Calculated properties

Crystal & Symmetry & Case & Functional & Remark & Work function [eV] & experimental value \\
\hline
ZrWC$_{2}$(11$\bar{2}$0) surface & P$\bar{6}$m2 & film thickness 7.6 Å & AM05 & - & 2.96 & - \\
Sn3SSe3Te2 & - & As substituting for Se (site 3 of 3) in a sheet, 11.1% As & rSCAN & doubtful: the k-mesh, or the interpolation on it, may be too coarse & 5.76 & - \\
nickel (Ni) & Fm$\bar{3}$m & (001) surface plane, film thickness 3.5 Å & vdW-DF-cx & - & 5.17 & work function 5.22 eV ((001) face) \\
TaV(100) surface & Cmmm & film thickness 9.6 Å & DFT-PBE & - & 3.71 & - \\
Hf$_{3}$TaS$_{3}$Se$_{5}$ & Pm & isolated sheet, 1 monolayer & DFT (LDA) & - & 5.35 & - \\
WMoB$_{4}$(11$\bar{2}$0) surface & R3m & film thickness 9.0 Å & DFT-PBEsol & - & 4.99 & - \\
MgCu & P4mm & (110) surface, 8.8 Å film & DFT-r2SCAN & - & 3.91 & - \\
NbAsP & - & slab cut parallel to the (100) plane, roughly 8 angstroms thick, using the ordered phase's crystallographic axes, outermost arsenic atoms replaced by antimony & optB86b-vdW & - & 4.04 & - \\
indium(II) telluride (InTe) & C2/m & (100) surface plane, film thickness 11.5 Å & DFT-PBEsol & - & 4.32 & - \\
Co$_{2}$HfSi$_{2}$(100) surface & I4/mmm & film thickness 7.4 Å & DFT-PBE & - & 4.58 & - \\
CsCl-type HfOs(110) surface & - & film thickness 4.6 Å & DFT-PBEsol & - & 4.41 & - \\
orthorhombic nickel monogermanide(001) surface & - & film thickness 8.6 Å & DFT (LDA) & - & 4.60 & - \\
FeTeS(100) surface & Pmn2$_{1}$ & film thickness 9.0 Å & DFT-PBE & doubtful & 4.73 & - \\
Al$_{4}$C$_{2}$Si(11$\bar{2}$0) surface & R$\bar{3}$m & film thickness 8.9 Å & DFT-r2SCAN & - & 4.05 & - \\
TaNbN & P4/nmm & (100) surface, 7.9 Å film & DFT-PBE & - & 3.64 & - \\
niobium diarsenide (NbAs$_{2}$) & C2/m & (100) surface plane, film thickness 16.3 Å & DFT-PBEsol & - & 4.71 & - \\